Computed values

PET-OMAD-S (machine-learned potential) run on Hf4InC3 [P63/mmc] finished: volume per atom = 14.8 Å³ per atom
DFT-HSE06 run on Ga2SbP [Pmc21], in the unit cell of Ga2AsP finished: average nearest-neighbor distance ⟨d_NN⟩ = 2.354 Å, mean Sb-site bond distance (CN = 4) = 2.529 Å
DFT-r2SCAN run on Ti6Ga2C [Fm-3m] finished: density = 5.319 g/cc, average nearest-neighbor distance ⟨d_NN⟩ = 2.264 Å, a-axis length = 8.182 Å, mean Ga-site bond distance (CN = 12) = 2.893 Å
DFT (LDA) run on SrLiAs [P63/mmc] finished: bulk modulus = 47 GPa
DFT-r2SCAN run on B2 CoFe [Pm-3m], +1.5% biaxial strain in the (110) plane finished: DOS within ~0.2 eV of E_F = 0.326 states/eV per atom, average v_F = 6.819 10⁵ m/s, spin polarisation in the vicinity of the Fermi level = -19.97 %, max. atomic spin moment m_s = 3.119 μ_B, orbital contribution to the magnetic moment of the most magnetic element = 0.045 μ_B, strain energy per atom = 6.381 meV/atom; vs measured: unstrained CoFe (Pm-3m): ordered moment = 2.9 μB (for Fe, ordered alloy, neutron diffraction and magnetometer)
PET-OMAD-S (machine-learned potential) run on NbVRu4Zn2 [P4/mmm], uniaxially strained by +0.5% along [110] finished: strain energy per atom = 0.307 meV/atom, stress along the uniaxial loading direction (positive for tension) = 1.472 GPa
r2SCAN+D3(BJ) run on W4S3Se5 [Pm], +1.6% (001) biaxial strain finished: maximum distance from Se to its first-shell neighbors = 2.544 Å, strain perpendicular to the (001) plane = -0.627 %
DFT-PBEsol run on zircon LuVO4, uniaxially strained by -0.5% along [110] finished: calculated direct band gap = 2.874 eV; vs measured: unstrained LuVO4 (I41/amd): band gap = 3.8 eV (single crystal)
HISS run on MgPb2 [Pnma] finished: volume per atom = 27.7 Å³ per atom
SG4 run on monoclinic Nb6C5 [C2/m] finished: formation enthalpy = -0.72 eV/atom
DFT-r2SCAN run on InGa3PAs3 [Pmm2] finished: formation enthalpy = -0.43 eV/atom
MACE-MPA-0+D3(BJ) (machine-learned potential) run on Na2H4InO4Cl [P4/nmm] finished: arithmetic mean of the Voigt and Reuss shear moduli = 10.72 GPa, polycrystalline Young's modulus (Hill) = 28.63 GPa, elastic stiffness coefficient c11 = 35.99 GPa, elastic stiffness coefficient c12 = 23.36 GPa, elastic stiffness coefficient c13 = 25.68 GPa, elastic stiffness coefficient c33 = 41.82 GPa
DFT-r2SCAN run on Mn2SSe [I41/amd] (remark: not the ground state) finished: formation enthalpy = -0.95 eV/atom
LAK run on Pt5Au [Cmmm], in the unit cell of Pt5Ni finished: DOS within ~0.2 eV of E_F = 1.173 states/eV per atom
optB88-vdW run on CuInCl4 [C2/m] finished: volume per atom = 23.6 Å³ per atom
DFT-PBEsol run on Sc2BiS [R-3m] finished: DOS within ~0.2 eV of E_F = 0.611 states/eV per atom, average v_F = 3.931 10⁵ m/s
HSE12s run on NaAc2FeSe6 [Fm-3m] finished: max. atomic spin moment m_s = 3.688 μ_B
vdW-DF-cx run on CsK2RhO2 [I4/mmm], +3% biaxial strain in the (001) plane finished: magnetic moment per atom = 0.33 μ_B/atom
MACE-MPA-0 (machine-learned potential) run on Ba4Sr6PdAu [Pmmm] finished: volume per atom = 50.8 Å³ per atom
MS-PBEl run on Ti2Cu3 [P4/nmm] finished: refractive index at 193 nm = 1.105, optical extinction coefficient at a wavelength of 193 nm = 2.430
DFT-r2SCAN run on Co2Pt3Ni3 [Pm] finished: volume per atom = 12.6 Å³ per atom
DFT-PBEsol run on Sc2MnCuSi4 [Amm2], in the unit cell of Sc2MnCuGa4 finished: average nearest-neighbor distance ⟨d_NN⟩ = 2.526 Å, mean Si-site bond distance (CN = 12) = 2.833 Å
WC run on Ag2InSeS2 [Cc], +1% biaxial strain in the (001) plane (remark: doubtful: the average over energy may be far from the value at the Fermi level itself, and can even change the other way) finished: DOS within ~0.4 eV of E_F = 0.487 states/eV per atom
r2SCAN+D3(BJ) run on TiMo3S6Te2 [P3m1] finished: volume per atom = 19.8 Å³ per atom